Calculated properties

At the DFT (r2SCAN) level, the Ti-V-Cr-Sn compound Ti8VCr3Sn4 in P-43m shows a bulk elastic modulus of 110 GPa. According to DFT (r2SCAN), MnInGaAlO6 in P3m1 has a G-modulus of 77 GPa and a modulus of elasticity in tension of 205 GPa. According to PBEsol+DMFT at 600 K, paramagnetic, the calcium yttrium titanium oxide CaYTi2O6 in Pc has a largest equal-time local moment ⟨m_z²⟩^(1/2) from dynamical mean-field theory (DMFT) of 1.37 Bohr magnetons, a max. long-lived local moment m_z (DMFT, PM phase) of 0.93 Bohr magnetons and a DMFT band gap in the paramagnetic phase of 0.9 eV. At the hybrid DFT (HSE06) level, Ag4TeO5 in I4/m shows a theoretical band-gap energy of 0.87 eV. At the r2SCAN+U level, La2MnTiO6 in P21/c shows a theoretical direct gap E_g^dir of 2.22 eV. At the DFT (r2SCAN) level, Ga2SiO3 in P21 shows a net magnetization of 0.00 μB per atom. At the DFT (r2SCAN) level, ScAlSiO5 in Pbca shows a D_calc of 2.96 g/cm³, an E_compound − E_competing phases of 76 meV/atom and a cohesive energy of the solid of 6.63 eV per atom. According to r2SCAN+rVV10, ZrAs2Se5 in P-1 has a volume per atom of 26.2 A^3/atom. According to DFT (PBEsol), the (0001) surface plane of TiTaNb3Te2Se6 in P63/mmc (same orientation, cut at a different position) has a surface energy σ of 0.77 J/m^2. At the DFT (r2SCAN) level, GdFe3B2 in P6/mmm shows a G-modulus of 79 GPa and a modulus of elasticity in tension of 205 GPa. According to r2SCAN+rVV10, AgMoPO4F2 in P-1 has a volume per atom of 13.2 A^3/atom. According to hybrid DFT (HSE06), NaSc3Sb2O8 in P-3m1 has a theoretical band-gap energy of 3.69 eV. At the DFT (r2SCAN) level, the (105) surface plane of cobalt aluminum silicide Co5Al4Si in P4/mmm shows a surface energy σ of 2.16 J/m^2. According to r2SCAN+rVV10, Mg2Ti(CN2)N2 in C2/m has a heat of formation of -1.18 eV per atom. At the r2SCAN+U level, CuNi2PtO5 in P-1 shows a heat of formation of -0.89 eV per atom. According to DFT (r2SCAN), the zirconium manganese gallium germanide ZrMn2GaGe in I4mm has an energy gain of noncollinear order over the lowest collinear state of 27.1 meV per magnetic atom, a frozen-geometry noncollinear (NCL) energy gain of 30.9 meV per magnetic atom, a noncoplanar energy gain ΔE vs. the lowest collinear or coplanar spin arrangement of 0.0 meV per magnetic atom, an energy lowering from the trial's own spin structure to the most stable one found, whether collinear or non-collinear of 39.3 meV per magnetic atom, an angle between moments on the nearest non-collinearly aligned neighbours of 92 degrees and a resultant moment per magnetic site with spin orientations relaxed of 1.90 Bohr magnetons. According to DFT (r2SCAN), Th2BC in Cmcm has a volume per atom of 19.1 A^3/atom. According to DFT (r2SCAN), Mg2(CH2O2N)(BO3) in Ama2 has a bulk elastic modulus of 49 GPa. According to r2SCAN+U, MgNiSi2O6 in P21/c has a heat of formation of -2.76 eV per atom. According to hybrid DFT (HSE06), BeB2O4 in I4cm has a theoretical direct gap E_g^dir of 7.31 eV. At the DFT (r2SCAN) level, KOsBeH7 in C2221 shows a theoretical band-gap energy of 4.17 eV. According to HSE06 fit to orders, CaFe2(CO3)4 in P-1 (transition: Néel) has a θ_CW (HSE06, fit to magnetic configurations) of -50 K. At the DFT (r2SCAN) level, CrGe3 in Cmmm shows a D_calc of 5.49 g/cm³, an E_compound − E_competing phases of 87 meV/atom, a cohesive energy of the solid of 3.70 eV per atom and a DOS at E_F of 0.17 per eV per atom. According to DFT (r2SCAN), the Ta-Ru compound Ta3Ru5 in Pbam has a volume per atom of 15.2 A^3/atom.